Calculated properties

Within r2SCAN, the gallium aluminum oxide GaAlO3 [Pna2_1] is found to have a formation energy per atom of -2.7 eV per atom.
Within r2SCAN, BaIr2 intermetallic [Fd-3m] is found to have a formation energy per atom of -0.1 eV per atom.
Ti3As2S6 [R-3m] was studied in r2SCAN+rVV10, where its formation energy per atom equals -1.2 eV per atom.
RbAuCl3 [C2/m] was studied in HSE06, where its formation energy per atom equals -1.1 eV per atom.
BaIr2Ga2 intermetallic [P4/nmm] was studied in PBE, where its formation energy per atom equals -0.5 eV per atom.
Lu2ScB3O9 [C2/c] was studied in r2SCAN, where its formation energy per atom equals -3.3 eV per atom.
Within r2SCAN, CsCl-type ScMg is found to have a formation energy per atom of 0.0 eV per atom.
ditungsten boride (W2B) [I4/mcm] was studied in r2SCAN, where its formation energy per atom equals -0.3 eV per atom. Measurements on it find a formation enthalpy of -65.3 kJ/mol (tetragonal C16 CuAl2-type, 298 K).